{"compound": "Ca2ZnSi2O7", "space_group": "P-42_1m", "system": "Al_Zn center, substituted fraction x = 1/4", "method": "HSE06", "remark": "doubtful: it includes the strain energy of another functional's geometry", "ΔE_sub [eV]": -0.9}
{"compound": "Fe3Ni13 intermetallic", "space_group": "P-6m2", "system": "Pd_Ni center (next to 12 Ni), substituted fraction x = 1/39", "method": "MACE-MPA-0 (machine-learned potential)", "ΔE_sub [eV]": 0.2}
{"compound": "wurtz-stannite Cu2CdSiS4", "system": "Cr_Cd center, substituted fraction x = 1/4", "method": "HSE06", "ΔE_sub [eV]": 0.1}
{"compound": "ordered Sn0.4Ge0.6S0.2Se0.8", "space_group": "Cm", "system": "Tl_Sn center (next to 6 Se), substituted fraction x = 1/6", "method": "PET-OMAD-S (machine-learned potential)", "ΔE_sub [eV]": 0.1}
{"compound": "titanium tantalum vanadium germanide (TiTaV2Ge2)", "space_group": "P4mm", "system": "Sc_Ta center, substituted fraction x = 1/4", "method": "MS-B86bl", "remark": "doubtful: it includes the strain energy of another functional's geometry", "ΔE_sub [eV]": -0.6}
{"compound": "Ir4CoAl5 intermetallic", "space_group": "P4/mmm", "system": "Cu_Co center, substituted fraction x = 1/4", "method": "r²SCAN", "ΔE_sub [eV]": 0.8}
{"compound": "YTi2Co2 intermetallic", "space_group": "I4/mmm", "system": "Ni_Co center, substituted fraction x = 1/10", "method": "LDA", "remark": "doubtful: it includes the strain energy of another functional's geometry", "ΔE_sub [eV]": 0.0}
{"compound": "delta′-dititanium nitride", "system": "Cd_Ti center, substituted fraction x = 1/20", "method": "LDA", "remark": "doubtful: it includes the strain energy of another functional's geometry", "ΔE_sub [eV]": 3.8}